{"formula": "ordered Zn6Ga0.5Al1.5Sb4Te5", "sg": "P1, triclinic", "case": "(100) face", "xc": "r²SCAN+rVV10", "E_surf [J m-2]": 0.76}
{"formula": "Ni2ScB2C", "sg": "I4/mmm, tetragonal", "case": "(101) face, treated as non-magnetic", "xc": "r2SCAN", "E_surf [J m-2]": 2.20}
{"formula": "NiSeS", "sg": "P3m1, trigonal", "case": "(0001) face, treated as non-magnetic", "xc": "r²SCAN+rVV10", "E_surf [J m-2]": 0.29}
{"formula": "Na2AgAl4Ge2", "sg": "I4/mmm", "case": "(001) surface", "xc": "r2SCAN", "E_surf [J m-2]": 0.26}
{"formula": "Sc2ZnS4", "sg": "Fd-3m, cubic", "case": "(100) face", "xc": "r2SCAN", "E_surf [J m-2]": 0.60}
{"formula": "MoNb3PbRbO12", "sg": "R3m, rhombohedral", "case": "(10-14) face", "xc": "r2SCAN", "E_surf [J m-2]": 0.57}
{"formula": "AuCuZr2Hf2", "sg": "Cmmm, orthorhombic", "case": "(001) face", "xc": "r2SCAN", "E_surf [J m-2]": 1.97}
{"formula": "Ta2Eu3O8", "sg": "I4_1/a, tetragonal", "case": "(112) face", "xc": "r2SCAN", "E_surf [J m-2]": 0.83}